Computed values

t-hafnium(IV) oxide was studied in SCAN, where its electron band mass equals 0.88 mₑ. Al$_{2}$AsP in R3m was studied in r2SCAN, where its electron band mass equals 0.32 mₑ. InGa2P3 in I-4m2 was studied in r2SCAN+D3(BJ), where its electron band mass equals 0.15 mₑ. Within PBE, Cd$_{8}$SSe$_{7}$ in Pm is found to have an electron band mass of 0.08 mₑ. GeSSe in C2 (ordered C2 structure) was studied in PBEsol, where its electron band mass equals 0.59 mₑ. Within vdW-DF-cx, K3NbO8 in I-42m is found to have an electron band mass of 2.33 mₑ. Within mBJ, Ga$_{3}$O$_{6}$Sc in Cm ((001) biaxial strain, ε = +3%) is found to have an electron band mass of 0.40 mₑ. Within LDA, O$_{6}$PbSnSr$_{2}$ in I4/m is found to have an electron band mass of 0.23 mₑ. Measurements on InGaZnO4 (amorphous) find an electron mass of 0.34 m_e. indium gallium zinc oxide in R3m was studied in r2SCAN+rVV10, where its electron band mass equals 0.22 mₑ. Sc2CF2 in P-3m1 was studied in r2SCAN, where its electron band mass equals 0.65 mₑ. Within LDA (VWN), Janus SSeSn in P3m1 is found to have an electron band mass of 0.30 mₑ. Within PBEsol, Ca$_{3}$O$_{9}$Sn$_{2}$Zr in Cmmm is found to have an electron band mass of 0.31 mₑ. scandium orthotantalate in P-4m2 (at the lattice parameters of VTaO$_{4}$) was studied in AM05 (remark: doubtful), where its electron band mass equals 0.61 mₑ. Experimentally, BaTiO3 (P4mm) has an electron mass of 6.5 m_e (n-type). cubic perovskite barium metatitanate was studied in r2SCAN, where its electron band mass equals 0.63 mₑ. Al$_{2}$GeO$_{7}$Si in Cm was studied in PBE, where its electron band mass equals 0.45 mₑ. Within PBEsol, CaO$_{6}$SrZr$_{2}$ in I-42m is found to have an electron band mass of 0.90 mₑ. Within PBEsol, SbB3O6 in C2 is found to have an electron band mass of 0.87 mₑ. hafnium zirconate in Pc (at 8 GPa) was studied in PBEsol (remark: doubtful), where its electron band mass equals 1.56 mₑ. When ZnSiP2 (I-42d) is measured, the electron mass is 0.4 m_e (single crystal). chalcopyrite zinc silicon diphosphide in I-42d was studied in r2SCAN, where its electron band mass equals 0.35 mₑ. Within LDA, InAl4As4Sb in Imm2 is found to have an electron band mass of 0.12 mₑ. CdS$_{2}$Zn in P-4m2 (uniaxially strained by +2% along [110]) was studied in LDA, where its electron band mass equals 0.14 mₑ. yttrium sesquioxide in Pbcn was studied in LAK, where its electron band mass equals 1.21 mₑ. Within r2SCAN, HfO$_{8}$Ti$_{2}$Zr in Pmmm ((001) biaxial strain, ε = -1%) (remark: doubtful) is found to have an electron band mass of 1.06 mₑ. Within LDA, sulvanite-type copper tantalum selenide in P-43m is found to have an electron band mass of 1.03 mₑ.